First-principles data

## intermetallic Co₇Sn in Fm-3m, No. 225
WC results
net moment: 1.27 μB/atom